Task: estimate the PBEsol ΔSCF on r2SCAN+rVV10 geometries result for a Ta atom (bonded to 5 N) of intact adsorbed Ta(NMe2)5 on TiSi<sub>2</sub>(001) (Strukturbericht C54, clean surface) (surface concentration Γ = 0.64 nm⁻²) (remark: not checked against measurements; the thin slab distorts; the surface is metastable, as it has a lower form; at best metastable, as a reacted form is lower; a charge-transfer final state, so the main line may lie higher; less sure for a transition metal in a compound).
Answer: core-level Ta 4f7/2 binding-energy shift (relative to Ta bonded to 5 N in gaseous Ta(NMe2)5, after adding the adsorbate-free surface's work function) -0.58 eV